DFT results

CsCdAuS2 in Cmme, No. 67, (010) surface plane by r2SCAN meta-GGA => VBM depth below vacuum 2.9 eV
ScSbO4 in P2/c by r2SCAN meta-GGA => calculated energy band gap 3.7 eV
RbAg5Se3 in P4/nbm, No. 125 by r2SCAN meta-GGA (remark: another defect is cheaper) => lowest formation energy of an AB + BA antisite defect pair 1.76 eV
InAsSe in C2/m, No. 12 by r2SCAN+rVV10 => exfoliation energy per unit area 16.8 meV/Å^2
BeGeAs2 in I-42d, No. 122, (213) surface plane by r2SCAN meta-GGA (remark: may be polar) => surface energy σ 1.1 J m-2
layered perovskite Sr2MoO4 by r2SCAN+rVV10 => Wulff shape elongation 1, flatness of the minimum-surface-energy crystal shape 1.16, largest {hkl} Wulff area fraction 33 %, area-weighted mean surface energy from the Wulff construction 1.256 J m-2, formation energy at a particle size of 5 nm -2.662 eV per atom, equilibrium morphology sphericity 0.91
NaV3O8 in P21/m, No. 11 by DD-r2SCANH => energy by which the lowest direct gap exceeds the band gap with the DD-r2SCANH functional 0.17 eV
wolframite-type ScTaO4, As dopant on an O site by the study of a defect (r2SCAN, along one configuration coordinate) => defect emission linewidth (FWHM) at T = 300 K 0.61 eV, Huang-Rhys factor of the defect 16.4